r²SCAN+D3(BJ)-ATM run on BaAs2B2O7 (No. 155) finished: volume per atom = 12.7 Å^3/atom
BEEF-vdW run on Y3InO (Pm-3m) (remark: without LO-TO splitting) finished: ω_max(Γ) = 372 cm-1
PBEsol+DMFT run on full-Heusler MnCo2Al, (111) plane strained biaxially by +2.4%, remaining dimensions unchanged finished: computed bandgap energy = 0.00 eV
r2SCAN run on inverse Heusler Mn2NiGa (No. 216) (remark: without LO-TO splitting) finished: ω_max(Γ) = 259 cm-1
PBEsol run on MoNi6In (No. 123) finished: density of states within about 0.2 eV of the Fermi energy = 0.868 states/eV per atom, Hill-averaged shear modulus G_H = 90.20 GPa, Hill-averaged Young's modulus = 236.7 GPa, elastic stiffness constant C11 = 300.2 GPa, elastic stiffness constant C12 = 167.1 GPa, elastic stiffness constant C13 = 167.1 GPa
SevenNet-0 (machine-learned potential) run on BaZn2Sn3 (No. 191) finished: elastic stiffness constant C44 = 5.26 GPa, polycrystalline Poisson's ratio ν (Hill average) = 0.406, polycrystalline longitudinal elastic wave velocity v_l = 2.824 km s⁻¹, polycrystalline transverse sound velocity = 1.125 km s⁻¹, Debye temperature from elastic wave velocities = 125.5 K
HSE06 run on TiW (No. 65) finished: computed bandgap energy = 0.00 eV
MACE-MPA-0 (machine-learned potential) run on SrPtSeO6 (No. 149) finished: Hill-averaged shear modulus G_H = 43.96 GPa, Hill-averaged Young's modulus = 114.4 GPa, elastic stiffness constant C11 = 212.1 GPa, elastic stiffness constant C12 = 87.96 GPa, elastic stiffness constant C13 = 52.02 GPa, elastic stiffness constant C33 = 112.8 GPa
r2SCAN run on HfMoZrCN2 (No. 63), pressure: 16 GPa finished: volume per atom = 11.0 Å^3/atom
PBEsol run on MgZn4Se3Te2 (Cm), -1% biaxial strain in the (001) plane (remark: doubtful) finished: ε_s = 10.2
PET-MAD-S 1.6 (machine-learned potential) run on CaMg2Al6C6 (No. 162) finished: polycrystalline transverse sound velocity = 5.762 km s⁻¹, Debye temperature from elastic wave velocities = 826.0 K
LDA run on CsAuZnTeSe (No. 12) (remark: doubtful: it includes the strain energy of another functional's geometry) finished: formation enthalpy = -0.59 eV/atom